Task: estimate the RPBE ΔSCF on r²SCAN+rVV10 geometries result for a C atom (bonded to O and 3 C) of intact adsorbed tBuOH on clean Ru(0001) (θ = 0.99 nm⁻²) (remark: its lab check passed, but had no case like this).
Answer: core-level C 1s binding energy (from the Fermi level, calibrated to one measured line) 286.78 eV